DFT results

hydroxylated α-quartz SiO2(0001) (9.7 geminal silanols/nm²), etch step (*O)SiF3 + NH3(g) → *OH + SiF3(NH2)(g) (NH3 breaking the last Si-O back bond; once the site has reacted with 1 HF), cell area 1.44 nm² by r2SCAN+rVV10 -> length of the new O-H bond in the product 0.97 Å
amorphous Si3N4 with 4.3 NH2 and 4.3 NH per nm², BCl3 adsorbed, 1.16 nm² cell, gas at 10 Pa by transition-state theory on ωB97M-V//r2SCAN+rVV10 (remark: not checked against measurements; includes a surface proton's move; one patch of a glass that a learned potential made; the slab has a lower form) -> log10 of the equilibrium fractional coverage by the intact molecule, ignoring reactions (250 °C) 0.0